- LiPd$_{2}$Pb in No. 225, with the lattice vectors of LiPd$_{2}$Ge: LDA DOS within ~0.2 eV of E$_{F}$ 0.356 states/eV per atom, Fermi velocity averaged over the Fermi surface 9.118 10⁵ m/s